Simulation summary

Formula & Symmetry & System & Theory & Remark & Result \\
\hline
Fe2PtAlC & P4/mmm & - & r²SCAN & doubtful & bulk modulus B_0 186 GPa \\
CoNi2Cd & P4/mmm, #123 & - & MS-B86bl & - & D(E) averaged from about 0.2 eV below to about 0.2 eV above E_F 1.040 states/eV per atom; average v_F 2.600 10⁵ m/s; spin polarization near the Fermi level -69.49 %; highest spin magnetic moment among all atomic sites 1.988 Bohr magnetons \\
SiO2 & P6222, #180 & +2.4% uniaxial strain along [0001] & PBEsol & - & strain-induced change in total energy 2.559 meV per atom; uniaxial tensile stress (negative in compression) 2.477 GPa \\
ordered Nb3Al0.5Ga0.5 & Amm2, #38 & - & SevenNet-0 (machine-learned potential) & without LO-TO splitting & highest Γ-point phonon frequency 274 cm-1 \\